{"formula": "YTiAl4", "sg": "#216", "case": "same cell size and shape as YScAl4", "xc": "HISS", "electronic DOS in a window of about ±0.2 eV centered on the Fermi energy [states/eV per atom]": 0.356}
{"formula": "Mg4YSc3Ir2", "sg": "#38", "case": "(010) in-plane biaxial strain of -2.25%", "xc": "vdW-DF-cx", "electronic DOS in a window of about ±0.2 eV centered on the Fermi energy [states/eV per atom]": 0.529, "strain energy per atom [meV/atom]": 5.544, "mean in-plane stress (negative in compression) [GPa]": -1.987}
{"formula": "HfWGaC", "sg": "#164", "xc": "MS1", "electronic DOS in a window of about ±0.2 eV centered on the Fermi energy [states/eV per atom]": 0.340}
{"formula": "ZrAu2Ga", "sg": "Fm-3m", "xc": "PBEsol", "electronic DOS in a window of about ±0.2 eV centered on the Fermi energy [states/eV per atom]": 0.356, "elastic stiffness coefficient c11 [GPa]": 142.3, "elastic stiffness coefficient c12 [GPa]": 145.9, "elastic stiffness coefficient c44 [GPa]": 31.56, "directionally averaged bare plasma frequency [eV]": 5.555, "orientation-averaged ρλ product [10⁻¹⁶ Ω m²]": 12.89}
{"formula": "TaW3Mo4", "sg": "Pmmm", "xc": "r2SCAN", "electronic DOS in a window of about ±0.2 eV centered on the Fermi energy [states/eV per atom]": 0.487}
{"formula": "YPt2Ag3", "sg": "Imm2", "xc": "r2SCAN", "electronic DOS in a window of about ±0.2 eV centered on the Fermi energy [states/eV per atom]": 0.264, "directionally averaged bare plasma frequency [eV]": 3.918, "orientation-averaged ρλ product [10⁻¹⁶ Ω m²]": 21.47}
{"formula": "La2NiZn", "sg": "#160", "xc": "LDA (VWN)", "electronic DOS in a window of about ±0.2 eV centered on the Fermi energy [states/eV per atom]": 1.177, "average Fermi velocity [10⁵ m/s]": 2.295}
{"formula": "MoPt2Zn", "sg": "#123", "xc": "LDA (VWN)", "electronic DOS in a window of about ±0.2 eV centered on the Fermi energy [states/eV per atom]": 0.567, "average Fermi velocity [10⁵ m/s]": 4.605}
{"formula": "Cs2RbWF6", "sg": "#225", "xc": "r²SCAN+D3(BJ)", "electronic DOS in a window of about ±0.2 eV centered on the Fermi energy [states/eV per atom]": 1.629}
{"formula": "ZrPt3Si2", "sg": "#191", "case": "same cell size and shape as ZrCo3Si2", "xc": "PBEsol", "electronic DOS in a window of about ±0.2 eV centered on the Fermi energy [states/eV per atom]": 0.389}
{"formula": "Nb3Pt4", "sg": "#139", "xc": "optB86b-vdW", "electronic DOS in a window of about ±0.2 eV centered on the Fermi energy [states/eV per atom]": 0.642}
{"formula": "rock-salt NbC", "sg": "Fm-3m", "xc": "rev-vdW-DF2", "electronic DOS in a window of about ±0.2 eV centered on the Fermi energy [states/eV per atom]": 0.371, "average Fermi velocity [10⁵ m/s]": 8.008}
{"formula": "SrCaHg2Sn2", "sg": "P3m1", "xc": "PBEsol", "electronic DOS in a window of about ±0.2 eV centered on the Fermi energy [states/eV per atom]": 0.152, "G_Hill [GPa]": 28.81, "aggregate Young's modulus Y (VRH) [GPa]": 71.86, "elastic stiffness coefficient c11 [GPa]": 93.51, "elastic stiffness coefficient c12 [GPa]": 45.64, "elastic stiffness coefficient c13 [GPa]": 25.58}
{"formula": "Nb3B2", "sg": "#127", "xc": "r2SCAN", "electronic DOS in a window of about ±0.2 eV centered on the Fermi energy [states/eV per atom]": 0.270}
{"formula": "TiWCoCu", "sg": "#47", "case": "[001] axis strained uniaxially by -1%", "xc": "OFR2", "electronic DOS in a window of about ±0.2 eV centered on the Fermi energy [states/eV per atom]": 0.877, "average Fermi velocity [10⁵ m/s]": 3.753, "strain energy per atom [meV/atom]": 0.483, "longitudinal stress in uniaxial tension (+) or compression (−) [GPa]": -1.085}
{"formula": "C3Si2", "sg": "Imm2", "xc": "HISS", "electronic DOS in a window of about ±0.2 eV centered on the Fermi energy [states/eV per atom]": 0.111}
{"formula": "NiAuAg2", "sg": "R3m", "xc": "PBEsol", "electronic DOS in a window of about ±0.2 eV centered on the Fermi energy [states/eV per atom]": 0.624, "average Fermi velocity [10⁵ m/s]": 5.014, "spin polarisation in the vicinity of the Fermi level [%]": -32.12, "largest on-site spin moment [μB]": 0.302}
{"formula": "TiNiIn", "sg": "#194", "case": "same cell size and shape as TiPtIn", "xc": "r²SCAN+rVV10", "electronic DOS in a window of about ±0.2 eV centered on the Fermi energy [states/eV per atom]": 0.732, "spin polarisation in the vicinity of the Fermi level [%]": 27.24, "largest on-site spin moment [μB]": 0.684}
{"formula": "Sc2ZrN3", "sg": "#71", "case": "[010] axis strained uniaxially by -1%", "xc": "HSE12s", "electronic DOS in a window of about ±0.2 eV centered on the Fermi energy [states/eV per atom]": 0.158, "strain energy per atom [meV/atom]": 1.696, "longitudinal stress in uniaxial tension (+) or compression (−) [GPa]": -4.830}
{"formula": "V2WMo2", "sg": "#166", "xc": "r2SCAN", "electronic DOS in a window of about ±0.2 eV centered on the Fermi energy [states/eV per atom]": 0.552, "directionally averaged bare plasma frequency [eV]": 6.010, "ω_p (basal plane) [eV]": 6.249, "c-axis Drude plasma frequency [eV]": 5.501, "orientation-averaged ρλ product [10⁻¹⁶ Ω m²]": 8.716, "in-plane ρ_0 × λ (⊥ c) [10⁻¹⁶ Ω m²]": 8.290}
{"formula": "D1a WNi4", "case": "[110] axis strained uniaxially by +2.4%", "xc": "r2SCAN", "electronic DOS in a window of about ±0.2 eV centered on the Fermi energy [states/eV per atom]": 0.848, "strain energy per atom [meV/atom]": 4.589, "longitudinal stress in uniaxial tension (+) or compression (−) [GPa]": 5.507}
{"formula": "Ni5SbTe2", "sg": "#139", "xc": "rVV10", "electronic DOS in a window of about ±0.2 eV centered on the Fermi energy [states/eV per atom]": 0.773, "G_Hill [GPa]": 25.95, "aggregate Young's modulus Y (VRH) [GPa]": 66.41, "elastic stiffness coefficient c11 [GPa]": 108.7, "elastic stiffness coefficient c12 [GPa]": 15.73, "elastic stiffness coefficient c13 [GPa]": 35.13}
{"formula": "ZrAsSe", "sg": "#71", "xc": "MS-PBEl", "electronic DOS in a window of about ±0.2 eV centered on the Fermi energy [states/eV per atom]": 0.153}
{"formula": "L12 TiPd3", "xc": "HISS", "remark": "doubtful: the average over energy may be far from the value at the Fermi level itself, and can even change the other way", "electronic DOS in a window of about ±0.2 eV centered on the Fermi energy [states/eV per atom]": 0.296}
{"formula": "Nb3Te2", "sg": "#139", "case": "(001) in-plane biaxial strain of +2%", "xc": "rev-vdW-DF2", "electronic DOS in a window of about ±0.2 eV centered on the Fermi energy [states/eV per atom]": 0.575, "mean in-plane stress (negative in compression) [GPa]": 4.609}
{"formula": "Sc2Zn", "sg": "#139", "xc": "PBEsol", "electronic DOS in a window of about ±0.2 eV centered on the Fermi energy [states/eV per atom]": 1.418, "average Fermi velocity [10⁵ m/s]": 1.841, "G_Hill [GPa]": 41.69, "aggregate Young's modulus Y (VRH) [GPa]": 104.3, "elastic stiffness coefficient c11 [GPa]": 108.8, "elastic stiffness coefficient c12 [GPa]": 44.83}
{"formula": "L10 TaIr", "xc": "vdW-DF3-opt1", "electronic DOS in a window of about ±0.2 eV centered on the Fermi energy [states/eV per atom]": 0.726, "average Fermi velocity [10⁵ m/s]": 6.509, "G_Hill [GPa]": 117.2, "aggregate Young's modulus Y (VRH) [GPa]": 310.4, "elastic stiffness coefficient c11 [GPa]": 481.9, "elastic stiffness coefficient c12 [GPa]": 164.5}
{"formula": "NaCO3", "sg": "#167", "xc": "MS2", "electronic DOS in a window of about ±0.2 eV centered on the Fermi energy [states/eV per atom]": 0.825}
{"formula": "AuIn2", "sg": "#123", "xc": "PBEsol", "electronic DOS in a window of about ±0.2 eV centered on the Fermi energy [states/eV per atom]": 0.336, "directionally averaged bare plasma frequency [eV]": 6.908, "ω_p (basal plane) [eV]": 7.099, "c-axis Drude plasma frequency [eV]": 6.508, "orientation-averaged ρλ product [10⁻¹⁶ Ω m²]": 12.04, "in-plane ρ_0 × λ (⊥ c) [10⁻¹⁶ Ω m²]": 11.71}
{"formula": "CaZnAl4", "sg": "#216", "xc": "mBEEF", "electronic DOS in a window of about ±0.2 eV centered on the Fermi energy [states/eV per atom]": 0.428}
{"formula": "Mo3Ru", "sg": "#10", "case": "same cell size and shape as Mo3Ag", "xc": "r2SCAN", "electronic DOS in a window of about ±0.2 eV centered on the Fermi energy [states/eV per atom]": 1.122, "average Fermi velocity [10⁵ m/s]": 3.909}
{"formula": "Ir2NiAgAl4", "sg": "#65", "xc": "vdW-DF2", "electronic DOS in a window of about ±0.2 eV centered on the Fermi energy [states/eV per atom]": 0.320}